Simulation summary

formula; symmetry; functional; remark; E_form [eV per atom]
Bi2 K1 Li1 O6; No. 155; PBE; doubtful: it includes the strain energy of another functional's geometry; -1.1